Simulation summary

Within HISS, an interstitially incorporated O2 molecule in amorphous indium-zinc oxide (In:Zn molar ratio of 1:5) (at a site beside a void where it rests at charge 0 as a triplet O2 molecule, with O bonded to Zn at 2.35 Å, Zn at 2.46 Å, and O bonded to Zn at 2.43 Å, Fermi level at the conduction band minimum, against O2 gas) (remark: a learned potential made the glass; not checked against measurements, and a related check on crystals missed; without dispersion; one site in one model) is found to have a charged-state formation energy (q = 0) of 1.97 eV, a charged-state formation energy (q = -1) of 0.74 eV and a charged-state formation energy (q = -2) of -0.43 eV.

a free-standing (100) film of 8 cation layers cut from tetragonal (P42/nmc) ZrO2 (indexed on a 3.6 × 3.6 × 5.2 Å cell, with 3 HF taken up on each face per 37 Å² cell) was studied in r2SCAN on r2SCAN+rVV10 geometries (remark: not checked against measurements; it may have no barrier to the lower form; rough, as the bare film leaves this phase; only metastable), where its E_ads per HF on the clean slab (negative if exothermic) equals -1.699 eV.

A surface Ru atom (bonded to H, 6 Al and 4 Ru, and to Ge of the adsorbate; 0.1 Å above the adsorbate-free surface's top heavy atom; one of 2 alike) beside reacted GeH4 (split into GeH2 (on Ru) and 2 × H (on Ru)) on bare RuAl(110) (coverage 1.00 per nm²) was studied in r2SCAN ΔSCF on r2SCAN+rVV10 geometries (remark: its lab check passed, but had no case like this; its calibration, in a metal, may not carry over; other products may be lower), where its binding energy Eb of the ruthenium 3d5/2 level with respect to the Fermi energy after calibration to one experimental line equals 278.89 eV.

Within r2SCAN+rVV10, the reaction Cl* + H* → HCl(g) (recombinative desorption) at two neighbouring top atoms (Ge-Cl and Ge-H) on H-terminated Ge(111) except at the reaction site (1.25 nm² supercell) (remark: this method missed its lab check on barriers; no saddle was found) is found to have an activation energy of 2.40 eV.

the gas-phase dissociative ionization e⁻ + SiMeF2 → SiF2 + CH3⁺ + 2 e⁻ was studied in r2SCAN-D4//ωB97X-D3(BJ) (remark: not checked against measurements), where its thermochemical onset at 0 K equals 12.09 eV.

Within ωB97M-V//ωB97X-D3(BJ), the gas-phase dissociation Ir(thd)⁺ → Ir⁺ + thd (thd: 2,2,6,6-tetramethyl-3,5-heptanedionato) (remark: not checked against measurements; includes a large, rough spin-orbit shift; a ground state's spin is unsure) is found to have an E_diss at 0 K of 5.49 eV.

Within DD-RSH-CAM, interstitial Al in B-Nb2O5 (C2/c) (remark: a lower state may be missing; this method missed its lab check on levels) is found to have an emission FWHM at room temperature for hole capture in charge state +2 of 0.74 eV.

Within r2SCAN on r2SCAN+rVV10 geometries, a surface W atom (bonded to 10 W, and to 2 C of the adsorbate; level with the adsorbate-free surface's top heavy atom) beside the adsorbed product of the step W(CO)6 → W(CO)5* + CO* on adsorbate-free W(110) (θ = 0.88 nm⁻²) (remark: the product may have lower forms) is found to have a net Bader charge of the tungsten atom in the ground state of 0.37 e and a W Bader charge (core-hole state, incl. hole charge) of -0.22 e.

Within rev-vdW-DF2, the band of the scissor of NH2 bonded to two Si (one mode per cell) at the reacting site before the step N-MoF5* + N2H4 → N-MoF4(NHNH2)* + HF (earlier: MoF6 binds at N-H and loses F as HF; one surface proton had also moved) on β-Si3N4(0001) with 6.0 NH2 and 6.0 NH per nm² (1.5 nm² cell) (remark: not checked against measurements) is found to have an IR intensity per cell with the field normal to the surface of 16 km/mol.

An N atom (in C6H15HfN2; bonded to 2 C and Hf, and to Hf of the surface; N-C 1.47 to 1.49 Å, N-Hf 2.16 Å, N-surface Hf 2.49 Å) of the adsorbed product of the step O-Hf(NEtMe)3* → O-Hf(NEtMe)(NMeCHMe)* + HNEtMe (earlier: Hf(NEtMe)4 binds at O-H and loses NEtMe as HNEtMe) on hydroxylated m-HfO2(-111) with terminal and bridging OH coverages of 2.3 and 2.3 nm⁻² (θ = 0.76 nm⁻²) was studied in HSE06 ΔSCF on r2SCAN+rVV10 geometries (remark: its lab check passed, but had no case like this; the product may have lower forms), where its N 1s XPS binding energy referred to the vacuum level of the surface before adsorption and calibrated to a single measured peak equals 403.35 eV.

An O atom (bonded to 1 In and 2 Zn at 1.89 to 2.03 Å) in low-density amorphous InGaZnO4 (4.75 g/cm³) (quenched sample no. 8, free of defects) was studied in LAK on r2SCAN geometries (remark: such values missed their lab check; a learned potential made the glass), where its ¹⁷O quadrupole coupling C_Q (eQV_zz/h) equals 4.52 MHz.

Within HSE06-D3//r2SCAN+rVV10, 1,5-cyclooctadiene adsorbed on α-cristobalite SiO2(101) with 4.9 single silanols per nm² (undissociated, 0.61 molecules/nm²) (remark: the same calculation in r2SCAN+rVV10 missed its lab check) is found to have a ΔE_ads (negative means binding) of -0.82 eV.

the reaction Ru(C6H6)(chd)* + O* → Ru(cyclo[CH2CHCHCHCHCH])(C6H6)* + OH* on Ru(0001) (chd: 1,3-cyclohexadiene) was studied in r2SCAN+rVV10//rev-vdW-DF2 (remark: the same calculation in rev-vdW-DF2 missed its lab check), where its energy barrier measured from the isolated adsorbed reactants equals 2.27 eV.

MoCl2(ads) → MoCl(ads) + Cl(ads) on Si-terminated Mo3Si(110) was studied in RPBE//rev-vdW-DF2 (remark: this method puts whole depositions too far uphill), where its ΔEr (each adsorbed species calculated separately) equals -0.05 eV.

Within a collision-limit estimate on ωB97M(2)//PBE0-D3(BJ), the gas-phase reaction Ga(OAc)3 → Ga(OAc)2 + OAc (remark: not checked against measurements) is found to have an upper bound on log10(k∞/s⁻¹) at 200 °C of -29.8, an upper bound on log10(k∞/s⁻¹) at 300 °C of -21.1 and an upper bound on log10(k∞/s⁻¹) at 400 °C of -15.0.

Within r2SCAN+rVV10//rev-vdW-DF2, *CF3C(O)O → *CF3CO + *O over Ir(111) (remark: not checked against measurements) is found to have a ΔEr (each adsorbed species calculated separately) of 0.30 eV.